Simulation summary

vdW-DF-cx gives monoclinic Mg<sub>2</sub>Ge<sub>2</sub>PBiAs<sub>2</sub> [C2] a formation energy per atom of -0.15 eV atom⁻¹. DFT (PBEsol) gives PbAg2Se2 [I4/mmm] a shear modulus (VRH average) of 21.00 GPa, a Hill-averaged Young's modulus of 57.12 GPa, an elastic stiffness coefficient c<sub>11</sub> of 99.18 GPa, an elastic stiffness coefficient c<sub>12</sub> of 57.15 GPa, an elastic stiffness coefficient c<sub>13</sub> of 46.95 GPa and an elastic stiffness coefficient c<sub>33</sub> of 111.9 GPa.